Simulation summary

tetragonal Al3AsSb2 (space group I-4m2) was studied in PET-OMat-S+D3(BJ) (machine-learned potential), where its ΔHf equals -0.15 eV atom⁻¹.
ZrAuLi (space group I4mm) was studied in SevenNet-0 (machine-learned potential) (remark: doubtful: it relaxed to a cell whose proportions differ from the given one's by over 8%), where its ΔHf equals -0.34 eV atom⁻¹.
rhombohedral LiYSSe (space group R3m) was studied in RPA@r²SCAN (remark: doubtful: it includes the strain energy of another functional's geometry), where its ΔHf equals -2.08 eV atom⁻¹.
GeCrTe3 (space group R-3) was studied in LDA (remark: doubtful: it includes the strain energy of another functional's geometry), where its ΔHf equals -0.07 eV atom⁻¹.
orthorhombic Rb2SiP2 (space group Ibam) was studied in r²SCAN, where its ΔHf equals -0.61 eV atom⁻¹.
Within r²SCAN, tetragonal Zn3CoN (space group P4/mmm) is found to have a ΔHf of 0.29 eV atom⁻¹.
SrIn2Ag3 (space group P6/mmm) was studied in SCAN (remark: doubtful: it includes the strain energy of another functional's geometry), where its ΔHf equals -0.28 eV atom⁻¹.
rhombohedral ordered ZnS0.4Se0.2Te0.4 (space group R3m) was studied in AM05 (remark: doubtful: it includes the strain energy of another functional's geometry), where its ΔHf equals -0.42 eV atom⁻¹.
Within SCAN+rVV10, trigonal Si3Ge2Sn (space group P3m1) is found to have a ΔHf of 0.11 eV atom⁻¹.
orthorhombic Ag3AsS4 (space group Pmn21) was studied in rev-vdW-DF2, where its ΔHf equals -0.14 eV atom⁻¹.
Within HSE06, rhombohedral Sr2TlIO6 (space group R3) (remark: doubtful: it includes the strain energy of another functional's geometry) is found to have a ΔHf of -1.58 eV atom⁻¹.
rhombohedral YNiZn4 (space group R3m) was studied in PBEsol, where its ΔHf equals -0.27 eV atom⁻¹.
Within SevenNet-0 (machine-learned potential), monoclinic Li2BiSbTe4 (space group P2/m) is found to have a ΔHf of -0.52 eV atom⁻¹.
Within r²SCAN, tetragonal TaRhPt2 (space group P4/mmm) is found to have a ΔHf of -0.72 eV atom⁻¹.
Within r²SCAN+D3(BJ), tetragonal LaSb2O4Br (space group P4/mmm) is found to have a ΔHf of -2.13 eV atom⁻¹.
rhombohedral LiCaCl3 (space group R3c) was studied in PBEsol, where its ΔHf equals -2.22 eV atom⁻¹.